Simulation summary

We ran DFT (PBEsol) on MnWN2 in P63/mmc (remark: doubtful) and found that its spin polarisation in the vicinity of the Fermi level is -4.77 %.
When TaCoRuAl5 intermetallic in Pmm2, #25 is calculated with DFT (r2SCAN), the B0 is 161 GPa.